DFT results

At the transition-state theory with Eckart tunneling on PBE0-D3(BJ)//ωB97X-D3(BJ) level, the gas-phase reaction CoCp2 + SiH(NH2)3 → CoHCp + Si(NH2)3(cyclo[CHCHCHCHCH]) (second reactant: a molecular model of a hydride on nitride; surface modeled: silicon nitride) (remark: not checked against measurements; another of the model's groups binds in the highest saddle, which may lie too low; needs a change of spin, so may be far slower) shows a log₁₀(k_∞/cm³ molecule⁻¹ s⁻¹) at 100 °C for the quartet pathway of -27.1, a log₁₀(k_∞/cm³ molecule⁻¹ s⁻¹) at 200 °C for the quartet pathway of -24.7, a log₁₀(k_∞/cm³ molecule⁻¹ s⁻¹) at 300 °C for the quartet pathway of -23.1 and a log₁₀(k_∞/cm³ molecule⁻¹ s⁻¹) at 400 °C for the quartet pathway of -21.9.
At the DFT (r2SCAN) level, O_i in a-InGaZnO4 (at a site where it rests at charge 0 as a peroxide ion, with O bonded to Ga at 2.04 Å, Zn at 2.16 Å, In at 2.27 Å, and O bonded to Ga at 2.06 Å, Ga at 2.15 Å, In at 2.42 Å) (remark: a learned potential made the glass; not checked against measurements, and a related check on crystals missed; a single hole may be bound too weakly; one site in one model) shows a (0/1-) acceptor level below the conduction band of 0.54 eV, a (1-/2-) double acceptor level below the conduction band of 0.66 eV, a (0/1-) acceptor level above the valence band of 0.89 eV and a (1-/2-) double acceptor level above the valence band of 0.77 eV.
At the rev-vdW-DF2 level, the bond scission of adsorbed CHCHCHCHCCHO that gives CCHCHCHCCHO* and H* on iridium (211) (remark: this method missed its lab check) shows a forward barrier E_a,fwd, referenced to the adsorbed reactant of 1.00 eV.
According to scalar-relativistic MP2, a two-atom system of uncharged B and Ir in free space (lowest state found, referenced to the free atoms) (remark: not checked against measurements; lacks spin-orbit coupling, which matters here) has an interaction potential at an internuclear distance of 1.3 Å of 0.775 eV.
According to HSE06-D3(BJ)//r2SCAN+rVV10, the reaction SiH2Cl2(g) → SiHCl2* + H* (dissociative adsorption; SiHCl2 goes to the Ge atom and H to the Si atom) at neighbouring atoms of two dimers in one row (bare Si and bare Ge) on 2×1-reconstructed clean Si(001) (2.36 nm² surface cell) (remark: r2SCAN+rVV10 missed its lab check on barriers; the path was followed in a higher electronic state) has an activation energy from the adsorbed state of 0.47 eV, an energy of the transition state above the separated reactants of -0.14 eV, a reverse activation barrier E_a(rev) of 1.92 eV and an overall activation energy, largest rise from any state to a later one of 0.47 eV.
According to r2SCAN on r2SCAN+rVV10 geometries, an O atom (bonded to C, and to Al of the surface) of intact adsorbed acetone on amorphous Al2O3 with 7.2 OH per nm² (coverage 0.90 per nm²) (remark: one small patch, and a learned potential made the glass; the surface is metastable, as it has a lower form) has a Bader charge on O in the ground state of -1.27 e.
At the r2SCAN ΔSCF on HSE06 geometries level, a Si atom (bonded to 4 N at 1.72 to 1.79 Å; 1.4 Å into the amorphous Si3N4 from the interface) in a stack of Si3N4 capped with SiO2 (remark: atoms' shifts narrowly missed their lab check; one small model of the interface; the frozen core made Si's shifts 12% too large in test molecules) shows a ΔBE(Si 2p) vs. the amorphous Si3N4 interior mean of 0.55 eV.
At the transition-state theory on rev-vdW-DF2//r2SCAN+rVV10 level, the reaction [C5H4N]* + Hf(NMe2)4 → NMe2* + [C5H4N]Hf(NMe2)3* (Hf(NMe2)4 = tetrakis(dimethylamido)hafnium) at a full inhibitor layer of pyridine (bound by pyridine → C5H4N* + ½ H2; 4.7 per nm²), less one molecule per cell, on Cu (111), bare (10 Pa gas pressure, 1.48 nm² cell) (remark: not checked against measurements; from a constrained structure, not a true saddle; the final products' energy is unknown; with estimated vibrations) shows a log10(net TOF / s⁻¹) at 150 °C, without competing reactions of -21.1, a log10(net TOF / s⁻¹) at 250 °C, without competing reactions of -18.1 and a log10(net TOF / s⁻¹) at 350 °C, without competing reactions of -16.0.
At the r2SCAN+rVV10 level, SiH4 adsorbed on dehydrated a-SiO2 with strained, exposed Si sites and a free OH density of 1.4 nm⁻² (associative (non-dissociative) adsorption at 0.69 nm⁻²) (remark: one small patch, and a learned potential made the glass; the surface is metastable, as it has a lower form; at best metastable, as a reacted form is lower in r2SCAN+rVV10) shows a net atoms-in-molecules (Bader) charge on the adsorbate of 0.01 e and a vacuum level shift upon adsorption of 0.10 eV.
According to PBEsol on HSE06 geometries, a Co atom occupying a Hf lattice site in monoclinic HfO2 (charge 0, spin 5/2, about C1 symmetry, nucleus: Co with 6 O at 1.85 to 2.14 Å, part of the defect and with the most spin) (remark: not checked against measurements; a lower, rearranged state exists) has a C_Q(⁵⁹Co) of 54.5 MHz.
At the DFT (PBEsol) level, the band of the Si-Cl stretch of Cl bonded to Si (2 modes per cell) at the reacting site after the step SiH2Cl2(g) → SiH2Cl* + Cl* (at an adatom and the nearest rest atom (bare Si and bare Si)) on clean Si(111)-2×2 with adatoms (cell area 1.5 nm²) (remark: the product may have lower forms) shows an intensity-weighted average harmonic wavenumber of 527 cm^-1.
According to rev-vdW-DF2 with HSE06 band edges, Al on C's site in 3C-SiC (F-43m) (with the pure elements as reservoirs) (remark: not checked against measurements) has a defect formation energy at mid-gap of 7.16 eV and a most stable charge state with the Fermi level at midgap of 1 e.
At the TASK on r2SCAN geometries level, InGaZnO4 (R3m) with Hf on 6.25% of the Zn sites (7.7×10²⁰ cm⁻³) (crystal with Ga and Zn in separate layers, periodic array of neutral dopants, at the undoped r2SCAN lattice, no spin-orbit coupling) (remark: the same calculation in HSE06 missed its lab check) shows an optical effective mass for E ∥ c (pure host, rigid bands, equal electron count) of 0.655 m_e and a Drude effective mass transverse to the c axis of the dopant-free host with the same number of electrons in rigid bands of 0.456 m_e.
According to scalar-relativistic r2SCAN, an isolated pair of neutral Kr and Pb atoms (lowest electronic state found, relative to the separate atoms) (remark: not checked against measurements) has an interaction potential at an internuclear distance of 0.8 Å of 684.7 eV, an interaction potential at an internuclear distance of 0.9 Å of 425.4 eV and an interaction potential at an internuclear distance of 1 Å of 270.6 eV.
According to DFT (LDA), layered hexagonal (held flat) AlN with B on 8.33% of the cation sites, with the dopants confined to every second basal plane (stress-free, Al44B4N48 cell) (remark: not checked against measurements) has a unit-cell parameter a of 3.216 Å and a lattice constant c of 4.172 Å.
According to TASK on r2SCAN geometries, Sb-doped Si3Ge (P-4m2, 1.5×10²¹ cm⁻³, 12.5% of Ge sites substituted) (atomically ordered alloy, neutral dopants on a regular lattice, r2SCAN cell of the dopant-free crystal, SOC off) (remark: not checked against measurements) has a valence-band shift ΔE_v relative to the undoped crystal, aligned at the host cores of -0.088 eV, a remaining spectral weight at the top of the valence band of 99 %, a fraction of the valence band edge state on antimony of 5.6 %, a change in CBM energy due to doping, with the host atom cores as reference of -0.271 eV, a retained spectral weight at the conduction band minimum (CBM) of 94 % and a proportion of the CBM wavefunction residing on Sb of 9.9 %.
According to ωB97M-V//PBE0-D3(BJ), the gas-phase reaction Al(C2H5)2(acac) → Al(C2H5)2 + acac (acac: acetylacetonate) (remark: not checked against measurements) has an enthalpy change for the reaction at 298 K of 585.4 kJ mol⁻¹.
At the ωB97M-V//ωB97X-D3(BJ) level, the gas-phase dissociative ionization e⁻ + Mo(iPrCp)2 → Mo(iPrCp) + iPrCp⁺ (rearranged) + 2 e⁻ (remark: not checked against measurements) shows a thermochemical reaction threshold ΔE(0 K) of 12.64 eV.
According to r2SCAN+rVV10, a loss peak (mostly the Ge-H stretch of GeH bonded to three Ge) in the infrared difference spectrum (after less before, reacting groups only, field normal to the surface, 20 cm-1 line width) of the step Ge-H* + Hf(NEtMe)4 → Ge-Hf(NEtMe)3* + HNEtMe on 2×1-reconstructed (100) face of germanium with one hydrogen atom chemisorbed on every dimer atom (cell area 1.3 nm²) (remark: the product may have lower forms) has an ω_harm of 2067 cm^-1.
At the DFT (r2SCAN) level, a Ga atom (bonded to 4 O; 2.83 Å from the defect) at an O vacancy holding one H (charge +1; as H on metal; the missing O was bonded to 1 In and 2 Ga; nearest metals Ga at 1.8 Å, Ga at 2.2 Å, In at 2.5 Å, Ga at 2.8 Å and In at 3.6 Å) in amorphous oxide of In and Ga in the atomic ratio 1:1 (remark: such values missed their lab check; a learned potential made the glass) shows a C_Q (e²qQ/h) of ⁷¹Ga of 30.1 MHz and a η (EFG) of 0.33.
According to r2SCAN+rVV10, perovskite-type SrTiO3 in which lanthanum replaces 4 of the strontium atoms and aluminum replaces 4 of the titanium atoms in 8 formula units (one quasi-random cell, stress-free, space group Cc) (remark: not checked against measurements) has an effective co-ordination number of lanthanum of 10.9, a largest lanthanum shift from the ideal position of 0.13 Å, a ⟨Ti–X⟩ bond length of 1.939 Å, a shortest Ti–ligand distance of 1.904 Å, an effective co-ordination number of titanium of 6 and a largest titanium shift from the ideal position of 0.04 Å.
At the ωB97M-V/SMD//B3LYP-D4 level, GeH(GeH3)2-H oxidation at the Ge-H bond (Ge cluster model, oxidant: HOCl, solvent: water) (extra explicit H2O: 3, etchant: 1 mol/L, mechanism: one-step oxidation) (remark: this method missed its lab check) shows an E_elec(RC) rel. to isolated reactants of -27.1 kJ mol⁻¹, an electronic energy of the transition state relative to the separated reactants (Ge-O forms, H-O forms, Ge-H breaks and O-Cl breaks) of 81.4 kJ/mol and an E_el(product complex) − E_el(separated reactants) of -361.1 kJ mol⁻¹.
According to DFT (r2SCAN), one impact of a neutral 25 eV He atom on single layer of MoS2 (incident along the normal, on a line that passes 1.44 Å from S at the top and 1.89 Å from S at the top, slab at 0 K, at the moment of the greatest force on the projectile) (remark: not checked against measurements; one trajectory, not a mean) has a system potential energy measured from that of the unperturbed target and the free projectile of 5.01 eV.
According to r2SCAN+rVV10, w-AlN:Lu with Lu at 8.33% of cation sites (uniform switching path through layered-hexagonal, (0001) film, ε_biax = +3%, one quasirandom Al44Lu4N48 cell) has an anion switching displacement relative to the cations (mean) of 1.032 Å and a path-averaged dynamical charge of the anion of -3.06 e.
At the ωB97M-V//ωB97X-D3(BJ) level, the gas-phase dissociation SiH2F(NsBu2) → SiH2F + NsBu2 (remark: not checked against measurements) shows a bond dissociation energy at 0 K of 4.22 eV.
According to HSE06 on r2SCAN geometries, a Ga atom (bonded to 5 O; to 6 O without the defect; 2.24 Å from the defect) at an O vacancy holding two H (charge 0; as two H on metals; the missing O was bonded to 4 Ga; nearest metals Ga at 1.8 Å, Ga at 2.1 Å, Ga at 2.2 Å, Ga at 2.3 Å and Ga at 3.2 Å) in amorphous Ga2O3 (remark: such values missed their lab check; a learned potential made the glass) has a C_Q (e²qQ/h) of ⁷¹Ga of -20.5 MHz.
At the B3LYP-D4/C-PCM level, the third intermediate in the aqueous cleavage of the Si-N bond of Si(NH2)F2-NH2 (a cluster model of silicon nitride) by H3PO4 (3 further explicit waters, etchant at 1 mol/L, associative path; at this point: adduct) shows a Si–N distance to the leaving group of 1.961 Å, a d(Si–O) of the new bond of 1.687 Å and a ∠(new bond, bond to LG) of 89 degrees.
According to HSE06 on r2SCAN+rVV10 geometries, zinc blende ZnO with Mg on 16.7% of the cation sites (stress-free, one quasi-random Zn40Mg8O48 cell) (remark: not checked against measurements) has a ΔE_v relative to wurtzite (anion alignment) of 0.03 eV and a conduction band minimum relative to that of the wurtzite phase, anion-aligned of -0.11 eV.
According to binary-encounter-Bethe (BEB) theory on Hartree-Fock orbitals with an ωB97M-V threshold, gaseous InCl(OiPr) (name: chloro(isopropoxo)indium) (remark: not checked against measurements) has an electron-impact total ionization cross section (TICS) at 10 eV of 0.173 Å², an electron-impact total ionization cross section (TICS) at 12 eV of 0.454 Å², an electron-impact total ionization cross section (TICS) at 15 eV of 1.96 Å², an electron-impact total ionization cross section (TICS) at 20 eV of 5.42 Å², an electron-impact total ionization cross section (TICS) at 30 eV of 10.4 Å² and an electron-impact total ionization cross section (TICS) at 50 eV of 14.9 Å².
At the optB88-vdW//rev-vdW-DF2 level, adsorbed Rh(CH2CHCHCH2) on Rh(111) (remark: the same calculation in rev-vdW-DF2 missed its lab check) shows a formation energy (reference species: Rh(s), CH4(g), H2(g)) of 3.81 eV.
According to r2SCAN ΔSCF on r2SCAN+rVV10 geometries, a C atom (in C9H15Pt; bonded to 3 H and Pt; one of 3 alike) of the adsorbed product of the step Pt(MeCp)Me3 → C9H15Pt* + H* (Pt(MeCp)Me3 dissociates at a C-H bond of the ring's methyl) on 0.25 ML O(hcp)/Ru(0001)-(2×2) (surface coverage 0.99 nm⁻²) (remark: not checked against measurements; the product may have lower forms; a charge-transfer final state, so the main line may lie higher) has a C 1s binding energy shift relative to C bonded to 3 H and Pt in gas-phase MeCpPtMe3, with the work function of the adsorbate-free surface added of -0.07 eV and a final-state (screening) part of the C 1s shift (relative to C bonded to 3 H and Pt in gaseous Pt(MeCp)Me3, after adding the adsorbate-free surface's work function) of -1.45 eV.
According to DFT (r2SCAN), Te-doped Si3Ge (P-4m2, 1.5×10²¹ cm⁻³, 12.5% of Ge sites substituted) (atomically ordered alloy, neutral dopants on a regular lattice, r2SCAN cell of the dopant-free crystal, SOC off) (remark: the same calculation in HSE06 missed its lab check) has a calculated change in E_g with doping (host-like valence edge to host-like conduction edge) of -0.353 eV.